Task: estimate the r2SCAN result for palladium-site zinc (ZnPd) (site 1 of 2) in tetragonal Pd₃Au₁₂In [P4/mmm, #123] (1 out of 6).
Answer: lattice constant a 4.111 Å, lattice constant c 16.26 Å, mean distance from the doped site to its 12 nearest neighbours 2.862 Å and change in volume per atom -0.099 %

Q: What does r2SCAN give for a neutral rhodium antisite on the indium site (RhIn) in tetragonal Ir₃RhIn₄ [I4/mmm, #139] (vs. pure elements, 32 atoms/cell)?
A: The formation energy is 1.32 eV.

Q: What does PBEsol give for the (100) surface of tetragonal Co₂B (dicobalt boride) [I4/mcm, #140] (4.9-Å-thick slab)?
A: The surface energy is 3.61 J/m².

Task: estimate the PBEsol result for a neutral In vacancy in PdAuAgIn [P42/mmc] (32-atom cell).
Answer: density of states within about 0.4 eV of the Fermi level 0.347 states/eV per atom